Simulation summary

crystal & symmetry & system & method & remark & average in-plane normal stress (+ tensile, − compressive) [GPa] \\
\hline
orthorhombic CdGaCu & Pmmm, no. 47 & -1.5% biaxial strain parallel to (001) & GGA-PBEsol & doubtful & -3.372 \\
monoclinic Cu$_{2}$Ag$_{3}$Cl$_{5}$ & C2/m, no. 12 & under biaxial strain of -3% in the (010) plane, other dimensions fixed & GGA-PBEsol & doubtful & -1.862 \\
Ba2PbSnO6 & P4/mmm & +3% biaxial strain in the (001) plane & GGA-PBE & - & 6.289 \\
α-SnO & P4/nmm & +2% biaxial strain in the (001) plane & r²SCAN+D3(BJ) & - & 3.614 \\
trigonal NiFeO$_{2}$ & P3m1, no. 156 & -3.6% biaxial strain parallel to (0001) & GGA-PBE & - & -3.282 \\
cubic BiIn & F$\bar{4}$3m, no. 216 & +2% biaxial strain parallel to (110) & GGA-PBEsol & - & 1.124 \\
In2SbBi & P4mm & +1.2% biaxial strain in the (110) plane & LDA & - & 0.714 \\
WMoO6 & P4mm & +1.2% biaxial strain in the (001) plane & GGA-PBE & - & 4.668 \\
orthorhombic ordered PbSe$_{0.5}$Te$_{0.5}$ & Pmc2$_{1}$, no. 26 & under biaxial strain of +3% in the (100) plane, other dimensions fixed & GGA-PBEsol & - & 1.875 \\
ZrCuHg2 & F-43m & +2% biaxial strain in the (001) plane & GGA-PBEsol & doubtful & 1.481 \\
GeSi2N4 & Pm & -2.4% biaxial strain in the (100) plane & LDA & - & -10.86 \\
cubic WS$_{3}$ & Pm$\bar{3}$m, no. 221 & -1.2% biaxial strain parallel to (111) & rev-vdW-DF2 & - & -1.415 \\
Ge3Si3N8 & R3 & -1% biaxial strain in the (10-10) plane & GGA-PBEsol & - & -4.535 \\
monoclinic Sn$_{2}$Sb$_{2}$Se$_{5}$ & Cm, no. 8 & +1.6% biaxial strain parallel to (001) & GGA-PBEsol & - & 1.464 \\
orthorhombic ordered Cd$_{0.1}$Zn$_{0.9}$ & Amm2, no. 38 & +1.5% biaxial strain parallel to (001) & GGA-PBEsol & - & 1.522 \\
orthorhombic In$_{8}$CuAg$_{3}$ & C222, no. 21 & -3% biaxial strain parallel to (001) & GGA-PBE & - & -4.388 \\
cubic Ta$_{2}$Cd$_{2}$O$_{7}$ & Fd$\bar{3}$m, no. 227 & under biaxial strain of +3% in the (001) plane, other dimensions fixed & GGA-PBEsol & - & 10.20 \\
trigonal Ge$_{3}$N$_{4}$ & P31c, no. 159 & under biaxial strain of -2.4% in the (0001) plane, other dimensions fixed & GGA-PBE & - & -10.24 \\
orthorhombic ZnSiO$_{3}$ & Ibam, no. 72 & under biaxial strain of +3% in the (001) plane, other dimensions fixed & MACE-MPA-0+D3(BJ) (machine-learned potential) & doubtful: it relaxed to a cell whose proportions differ from the given one's by over 8% & -7.472 \\
monoclinic NbAlLu$_{4}$O$_{10}$ & Cc, no. 9 & -2.4% biaxial strain parallel to (100) & GGA-PBE & - & -3.287 \\
cinnabar-type CdTe & P3121 & +1.5% biaxial strain in the (0001) plane, other dimensions held & GGA-PBE & - & 1.064 \\
orthorhombic Zr$_{2}$SrBaO$_{6}$ & Amm2, no. 38 & +1.5% biaxial strain parallel to (010) & GGA-PBE & - & 3.849 \\
GeSiN2O & Cm & -1.5% biaxial strain in the (001) plane & GGA-PBE & - & -4.219 \\
Sn2Ge2SeSTe2 & Pm & biaxially strained by +3% in the (001) plane, cell otherwise fixed & LDA & - & 2.325 \\